Calculated properties

According to r²SCAN+rVV10, Cu₅Rb₃Se₅ (C222₁, #20) has a bulk modulus B0 of 32 GPa.
According to r2SCAN meta-GGA, InRhMg (Fdd2, #43) has a r2SCAN electron-phonon resistivity at 300 K in the lowest-resistivity direction, including any SOC correction of 18.96 micro-ohm cm.
At the HSE06 hybrid DFT level, CdHgAs₄ (Pc, #7) shows a theoretical smallest valence-to-conduction band separation at the same k-point of 1.27 eV.
At the PBEsol, with HSE06's band energies level, BiHgBaNa (F4̄3m, #216) (carriers: holes) shows a hole DOS effective mass from the HSE06 band structure of 1.98 m_e.